compound; system; method; remark; G_rel of the 1st intermediate (adduct, T = 25 °C, referenced to separated reactants) [kJ/mol]
aqueous reaction of H3PO4 with SiF3–NH2 (a molecular model of silicon nitride) to cleave the Si–N linkage; 3 further explicit waters, etchant at 1 mol/L, associative path; LC-ωPBE-D3(BJ)/SMD//B3LYP-D4; this method missed its lab check; 12.7